DFT results

orthorhombic Hf3Nb3Pd4Al6 in Amm2, #38 / HSE06 hybrid DFT / density of states within about 0.4 eV of the Fermi level 0.415 states/eV per atom / energy of mixing from Hf3Pd2Al3 and Nb3Pd2Al3 in the P-62m structure 18.81 meV/atom